First-principles data

## aqueous species Al(SO4)(H2O)5⁺, octahedral, singlet, ligand bound by 1 sulfuryl O; ligand, in any protonation state: sulfate
B3LYP-D4/C-PCM with no outer waters results
bond length from Al to the ligand's sulfuryl O: 1.842 Å
shortest Al–O(water) distance: 1.913 Å
length of the longest aluminum–water bond: 1.929 Å